Calculated properties

a-SiO2/a-InGaZnO4 stack, O atom (bonded to 1 H at 0.99 Å and 2 In at 2.08 to 2.14 Å; bonded to the added H; 1.0 Å into the amorphous InGaZnO4 from the interface) at a Ga vacancy with added 2 H (charge -1; 2.4 Å into the amorphous InGaZnO4 from the interface) in a stack
functional: HSE06 ΔSCF
remark: atoms' shifts narrowly missed their lab check; one small model of the interface; includes a wider rearrangement of the stack; atoms move off their sites
EB(O 1s, with defect) − EB(O 1s, same atom without defect): 0.90 eV

dimer-reconstructed (100) face of Si0.5Ge0.5 with OH bound to each dimer's silicon atom and H to its germanium partner, alternating sides along the row, etch step (*GeH)(*Si)2Si(OH) + HCl(g) → (*GeH)(*Si)2SiCl + H2O(g) (HCl replacing OH), at the Si that starts bonded to O at 1.66, Si at 2.35, Si at 2.36 and Ge at 2.47 Å, whose 1.66 Å bond breaks, 1.22 nm² cell
functional: r2SCAN+rVV10
remark: one random arrangement of the alloy
interatomic distance between the newly bonded Si and Cl atoms in the product: 2.09 Å

bare α-Al2O3(1-102), etch step CH3Cl(g) → CH3 (on 1 O) + Cl (on 1 Al) (CH3Cl breaking its C-Cl bond), 1.22 nm² cell
functional: transition-state theory on RPBE//r2SCAN+rVV10
remark: not checked against measurements
common logarithm of the rate in s⁻¹ per empty site for crossing the barrier from the gas at 1 Torr and 250 °C: -14.1
common logarithm of the rate in s⁻¹ per empty site for crossing the barrier from the gas at 1 Torr and 600 °C: -7.5

cubic ZnS, Zn vacancy, net spin 0 μB at charge 0 and 1 μB at charge -1
functional: DFT-HSE06
remark: one charge is never the lowest (negative U); one vibration describes it poorly; such values missed their lab check
effective vibrational quantum ħΩ at charge 0 along the generalized coordinate Q between charge states 0 and -1: 43 meV
HR factor, q = -1, starting at the q = 0 geometry: 81
effective vibrational quantum ħΩ at charge -1 along the generalized coordinate Q between charge states 0 and -1: 29 meV

SiH2Br2_ad → SiH2Br_ad + Br_ad on the (010) facet of ScSi terminated by both Sc and Si (axis lengths c < a < b)
functional: optB88-vdW//rev-vdW-DF2
remark: the same calculation in rev-vdW-DF2 missed its lab check; it probably has a faster way to split; no saddle was found on the path
highest energy on the proposed pathway, relative to the vapor-phase reactant: -3.30 eV

normal As–As bond plus 2 extra F atoms near the interface of Al2O3 with As-terminated In0.5Ga0.5As(001), 1.2 Å into the In0.5Ga0.5As from interface 1, the upper As-terminated (001) face of In0.5Ga0.5As against Al2O3
functional: TASK
remark: one site in one model; a metastable level in HSE06; the passivant doesn't stay bonded at the defect; includes a wider rearrangement of the stack; the same calculation in HSE06 missed its lab check
(+2/+1) charge transition level above the VBM of In0.5Ga0.5As: 0.50 eV

elementary step BHI2* + * → BHI* + I* on Mo(110)
functional: harmonic transition-state theory on RPBE//rev-vdW-DF2
remark: no saddle, as the path falls straight to the products; further bonds break past the saddle
base-10 logarithm of the forward reaction rate constant in s⁻¹ at 200 °C: 11.5
base-10 logarithm of the forward reaction rate constant in s⁻¹ at 300 °C: 11.6
base-10 logarithm of the forward reaction rate constant in s⁻¹ at 400 °C: 11.8
log10 of the site-normalized backward rate constant in s⁻¹ at unit coverages, 300 °C: -16.2
log10 of the reactive sticking coefficient at 300 °C: -2.7

rearranged form of hydroxylated tetragonal SrTiO3(001), SrO-ended, with OH that bridge two Sr and lattice OH, after adsorbing 0.8 HF per nm², removal of one surface atom as H2O(g), 1.21 nm² cell
functional: rev-vdW-DF2//r2SCAN+rVV10
remark: not checked against measurements; a rebuilt layer, which a real surface needn't reach; an upper bound
lowest-energy removal cost among the sites examined, any ligands taken off the surface: 0.86 eV

S on N's site with added H near the interface of SiO2 on the polar faces of GaN, 3.9 Å into the GaN from interface 1, the Ga face, (0001), of GaN against SiO2
functional: DFT-r2SCAN
remark: one site in one model; shallow levels aren't counted
equilibrium trap charge state with the Fermi level at Ev of GaN: 2 e
charge state with the lowest formation energy for EF at the CBM of GaN: 0.00 e

amorphous mixed oxide of indium, gallium and zinc in the atomic proportions 5:1:6, In atom (bonded to 6 O; 3.61 Å from the defect) at an O vacancy holding one H (charge -1; as H on metal; the missing O was bonded to 1 In and 2 Zn; nearest metals Zn at 1.9 Å, Zn at 2.0 Å, In at 2.4 Å, In at 2.7 Å and Zn at 2.8 Å)
functional: DFT-r2SCAN
remark: such values missed their lab check, which had only other elements; a learned potential made the glass; metals trap two of the electrons, and in HSE06 such forms are almost never as stable as charge +1
¹¹⁵In quadrupolar coupling constant C_Q: -85 MHz
ηQ: 0.42

metastable RuAl(110)/O-terminated α-quartz SiO2(0001) coincidence interface with W substituting for Al, one solute atom per 1.26 nm², matched at 10:6 surface cells, rotated by 0°, SiO2 strained by 1.1% and -1%
functional: DFT-r2SCAN
remark: not checked against measurements; an idealized interface, with no sites tried inside the SiO2; the partner has distorted; the clean interface may be only metastable; may not be fully relaxed; the host has moments that may be an artifact; the interface was relaxed in a higher electronic state
minimum segregation energy over all sites, relative to a substitutional site in bulk RuAl (negative if bound): 0.41 eV

gaseous Sb(OH)2, name: dihydroxoantimony
functional: G0W0@ωB97X-D3(BJ)//ωB97X-D3(BJ)
remark: not checked against measurements
vertical ionization energy from occupied level 7 (counted from the HOMO, degenerate levels as one): 12.8 eV
vertical ionization energy from occupied level 8 (counted from the HOMO, degenerate levels as one): 13.1 eV
vertical ionization energy from occupied level 9 (counted from the HOMO, degenerate levels as one): 14.4 eV
vertical ionization energy from occupied level 10 (counted from the HOMO, degenerate levels as one): 14.8 eV
vertical ionization energy from occupied level 11 (counted from the HOMO, degenerate levels as one): 16.8 eV
vertical ionization energy from occupied level 12 (counted from the HOMO, degenerate levels as one): 18.5 eV

perovskite-type BaTiO3 in which yttrium replaces 6 of the barium atoms and aluminum replaces 6 of the titanium atoms in 8 formula units, one quasi-random cell, stress-free, space group Cc
functional: r2SCAN+rVV10
remark: not checked against measurements
⟨Ba–X⟩ bond length: 2.745 Å
smallest nearest-neighbor distance around Ba: 2.564 Å
effective coordination number of Ba: 10.9
greatest distance of any Ba atom from its ideal site: 0.06 Å
⟨Y–X⟩ bond length: 2.431 Å
smallest nearest-neighbor distance around Y: 2.257 Å

(101) surface of α-cristobalite SiO2 with 4.9 Q³ silanols/nm², gain peak (mostly the antisymmetric C-H stretch of CH3 bonded to C) in the infrared difference spectrum (after less before, reacting groups only, field normal to the surface, 20 cm-1 line width) of the step O-H* + SiMe3(OEt) → O-SiMe2(OEt)* + CH4, 1.6 nm² cell
functional: r2SCAN+rVV10
remark: such values missed their lab check in r2SCAN+rVV10; the product may have lower forms
harmonic frequency: 3104 cm⁻¹

reaction Mo(N(CH3)2)3* → Mo(N(CH3)2)2* + N(CH3)2* on Mo/Si-terminated tetragonal MoSi2(110)
functional: optB88-vdW//rev-vdW-DF2
remark: the same calculation in rev-vdW-DF2 missed its lab check
ETS − EIS, with the adsorbed reactant as initial state: 0.88 eV

MgF2 surface with (110) orientation, ligand transfer F* + AlCl2(CH3) → Cl* + AlFCl(CH3), which hands Cl to a top Mg atom (originally bonded to 5 F), 1.58 nm² cell
functional: rev-vdW-DF2//r2SCAN+rVV10
remark: not checked against measurements; the ligand ends on another atom
energy of the separated products relative to the separated reactants: 0.16 eV

the reaction CH3CH2CH2CH* → CH3CH2CH2C* + H* on Al/Ru-terminated RuAl(110)
functional: rev-vdW-DF2
remark: not checked against measurements
energy of reaction with all species adsorbed separately: -0.77 eV

AlN(10-10), with one OH on each top Al and one H on each top N, surface O atom (bonded to Al, and to Al of the adsorbate; 0.1 Å below the adsorbate-free surface's top heavy atom) beside intact adsorbed AlCl3, coverage 1.08 per nm²
functional: r2SCAN ΔSCF on r2SCAN+rVV10 geometries
remark: its lab check passed, but had no case like this; the surface is metastable, as it has a lower form; a bond of the surface opens
O 1s binding energy (referenced to the vacuum level of the adsorbate-free surface, calibrated to one measured line): 534.70 eV

H-terminated Si(111) (one H per surface Si atom), etch step (*Si)SiBr3 + H(g) → *Si• + SiHBr3(g) (H• breaking the last Si-Si back bond), 1.15 nm² cell
functional: HSE06-D3(BJ)//r2SCAN+rVV10
remark: not checked against measurements
E_rxn (non-interacting products minus non-interacting reactants): -0.47 eV
adsorbed product complex energy with respect to the isolated reactants: -0.99 eV
energy required to desorb the volatile reaction product: 0.52 eV

MgZnSe2 (space group P-4m2), Fe on Mg's site, an ordered alloy
functional: r2SCAN+rVV10 with HSE06 band edges
remark: less sure for a partly filled d or f shell; the host's gap may be too narrow; this method missed its lab check
(+/0) donor level above the valence band: 1.07 eV
donor ionization energy (+/0): 1.87 eV

orthorhombic (Pca2_1) ZrO2(001) ferroelectric capacitor with W(110) electrodes at zero bias, 8 cation planes thick, bcc W strained to fit the film, abrupt single-domain model, polarization counted from cubic fluorite, with 1/2 H added for each outermost cation at its top interface, polarized away from the top interface
functional: RPBE on r2SCAN+rVV10 geometries
remark: the same calculation in HSE06 missed its lab check
φBn at the interface where P points from the electrode into the film: 1.35 eV
electron barrier Φe at the interface with positive bound polarization charge: 1.70 eV
φBp at the interface where P points from the electrode into the film: 2.60 eV
depth of the valence-band maximum below the electrode Fermi level (P toward the interface): 2.25 eV

cubic SrTiO3 (Pm-3m) with Si at 6.25% of the Ti positions and a dopant density of 1.0 × 10²¹ /cm³, periodic array of neutral dopants, at the undoped r2SCAN lattice, no spin-orbit coupling
functional: HSE06 on r2SCAN geometries
remark: not checked against measurements
change in VBM energy due to doping, with the host atom cores as reference: 0.059 eV
VBM spectral weight: 98 %
fraction of the valence band edge state on silicon: 0.0 %
CBM energy of the doped crystal relative to the pristine CBM, after alignment at the host cores: 0.032 eV
remaining spectral weight at the bottom of the conduction band: 89 %
Si contribution to the conduction band minimum: 0.1 %

hexagonal Pd2Si (space group P-62m), Al diffusing by the vacancy mechanism, on Pd's site, paired with a vacancy of Pd
functional: optB86b-vdW on r2SCAN geometries
remark: the same calculation in r2SCAN missed its lab check
diffusion activation energy at constant vacancy concentration: 1.00 eV

amorphous In-Ga mixed oxide with a molar In-to-Ga ratio of 3:1, O atom (of a hydroxyl; neighbours In at 2.19 Å (which has 6 O), In at 2.26 Å (7 O), In at 2.26 Å (5 O); H at 0.977 Å; 0.98 Å from the defect) at interstitial H (charge -1; as a hydroxyl; nearest metals In at 2.4 Å, Ga at 2.6 Å, In at 2.6 Å, In at 2.7 Å and In at 2.8 Å)
functional: DFT-r2SCAN
remark: not checked against measurements; a learned potential made the glass; it may ionize in a larger cell; metals trap two of the electrons, and in HSE06 such forms are almost never as stable as charge +1; without the cell's charged background, about 0.2 eV higher per unit of positive charge; with the core hole its sign may differ
O 1s BE shift (initial state only) vs. mean O BE of the defect-free film: 0.28 eV
initial-state ΔBE(O 1s) vs. the same atom without the defect: 0.75 eV